{"formula": "H-covered Si0.5Ge0.5(001)-2×1, strained to the lattice of Si (−2.0%)", "case": "reaction SiCl2(g) + H* → SiHCl2* (insertion in a surface bond) at a surface Si atom, 2.36 nm² cell", "xc": "r²SCAN+rVV10", "remark": "not checked against measurements; one random arrangement of the alloy", "reactant adsorption energy (negative if bound) [eV]": -0.65, "overall reaction energy, from the separated reactants to the product [eV]": -2.03}
{"formula": "Si(111), with one H on each top Si atom", "case": "etch step (*Si)3SiH + I(g) → (*Si)3Si• + HI(g) (I• taking H), 1.15 nm² cell", "xc": "RPBE//r²SCAN+rVV10", "remark": "not checked against measurements; without the halogen atom's spin-orbit coupling", "E_ads of the reactant (negative if bound) [eV]": -0.26, "ΔE_rxn with reactants and products at infinite separation [eV]": 0.03}
{"formula": "amorphous SiO2 with 4.1 OH per nm²", "case": "etch step (*O)2SiF2 + PF3(g) → (*O)SiF3 + *OPF2 (PF3 breaking the Si-O back bond; once the site has reacted with 1 HF), at the Si that starts bonded to F at 1.57, F at 1.58, O at 1.60 and O at 1.61 Å, whose 1.61 Å bond breaks, 1.45 nm² cell", "xc": "HSE06-D3(BJ)//r²SCAN+rVV10 with a ωB97M-V cluster correction", "remark": "not checked against measurements; one patch of a glass that a learned potential made; one site of one small amorphous model; the surface is metastable, as it has a lower form", "E_ads of the reactant (negative if bound) [eV]": -0.57, "energy of the product state with respect to the non-interacting reactants [eV]": -0.24}
{"formula": "bare rutile TiO2(110)", "case": "reaction SiMe3(NMe2) → SiMe3* + NMe2* (dissociative adsorption), 1.15 nm² cell", "xc": "r²SCAN+rVV10", "remark": "not checked against measurements; sensitive to the slab's thickness", "reactant adsorption energy (negative if bound) [eV]": -1.18, "overall reaction energy, from the separated reactants to the product [eV]": -2.03}
{"formula": "β-Si3N4(0001) with 6.0 NH2 and 6.0 NH per nm²", "case": "reaction N-H* + SiPh(OMe)3 → N-SiPh(OMe)2* + MeOH (first ligand exchange), 1.50 nm² cell", "xc": "ωB97M-V//r²SCAN+rVV10", "remark": "not checked against measurements", "reactant adsorption energy (negative if bound) [eV]": -0.80, "energy of the separated products relative to the separated reactants [eV]": -0.23, "ΔE_rxn from the separated reactants to the separated products, at the most favourable site found [eV]": -0.30, "reaction energy to the adsorbed product state, referenced to the separated reactants, before desorption [eV]": -0.67, "E_des of the gaseous product [eV]": 0.45}
{"formula": "otherwise H-terminated 4H-SiC(000-1) with bilayer steps", "case": "reaction SiCl2(g) + CH3* → CH2(SiHCl2)* (insertion in a surface bond) at a surface Si atom at a step's edge, a neighbouring Si bears H, 2.62 nm² cell", "xc": "RPBE//r²SCAN+rVV10", "remark": "not checked against measurements", "reactant adsorption energy (negative if bound) [eV]": 0.04, "overall reaction energy, from the separated reactants to the product [eV]": -1.12}
{"formula": "clean Ge(001)-2x1 with its in-plane lattice constant changed by −1.5%", "case": "reaction SiH2Cl2(g) → SiH2Cl* + Cl* (dissociative adsorption; the two halves go to facing atoms of two dimer rows) at whichever two nearby dimer atoms give the lowest path (bare Ge and bare Ge), 2.48 nm² cell", "xc": "HSE06-D3(BJ)//r²SCAN+rVV10", "remark": "not checked against measurements", "reactant adsorption energy (negative if bound) [eV]": -0.59, "overall reaction energy, from the separated reactants to the product [eV]": -1.30, "ΔE_rxn from the separated reactants to the product, at the most favourable site found [eV]": -1.35}
{"formula": "fluorinated (-111)-oriented slab of monoclinic HfO2 with 18.3 × 10¹⁴ fluorine atoms per cm²", "case": "ligand transfer F* + HCl → Cl* + HF, which hands Cl to a top Hf atom (originally bonded to 5 F and 3 O), 1.31 nm² cell", "xc": "r²SCAN+rVV10", "remark": "not checked against measurements; the starting site has a lower form; the surface is metastable, as it has a lower form", "reactant adsorption energy before reaction (negative means binding) [eV]": -0.40}
{"formula": "amorphous Al2O3 film surface carrying 7.2 fluorine atoms per nm²", "case": "ligand transfer F* + BCl3 → Cl* + BFCl2, which hands Cl to a top Al atom (originally bonded to 2 O and 2 F), 1.11 nm² cell", "xc": "ωB97M-V//r²SCAN+rVV10", "remark": "not checked against measurements; one patch of a glass that a learned potential made; the surface is metastable, as it has a lower form", "reactant adsorption energy before reaction (negative means binding) [eV]": -0.55, "ΔE (separated reactants → separated products) [eV]": -0.41, "reaction energy to the adsorbed products, referenced to the separated reactants, excluding desorption [eV]": -0.89, "desorption energy (E_des) of the gas-phase product [eV]": 0.49}
{"formula": "OH-functionalized amorphous InGaZnO4 (6.9 groups/nm²)", "case": "reaction O-H* + BCl3 → O-BCl2* + HCl (first ligand exchange), 1.16 nm² cell", "xc": "r²SCAN+rVV10", "remark": "not checked against measurements; includes a rearrangement of the surface; one patch of a glass that a learned potential made; other bonds change too", "E_ads before reaction (negative = bound) [eV]": -2.42}
{"formula": "clean (111) surface of silver", "case": "etch step SF6(g) → 3 F (each on 2 Ag) + SF3 (near the surface, with no covalent bond to it), where the SF3 is held as a cation (SF6 breaking its S-F bond), 1.15 nm² cell", "xc": "rev-vdW-DF2//r²SCAN+rVV10", "remark": "not checked against measurements", "reactant adsorption energy before reaction (negative means binding) [eV]": -0.17, "reaction energy ΔEr from the isolated reactants to the product [eV]": -1.59}
{"formula": "pristine W(110) surface", "case": "reaction H2 → H* + H* (dissociative adsorption), 1.13 nm² cell", "xc": "rev-vdW-DF2//r²SCAN+rVV10", "remark": "not checked against measurements", "reactant adsorption energy (negative if bound) [eV]": -0.42, "overall reaction energy, from the separated reactants to the product [eV]": -1.44}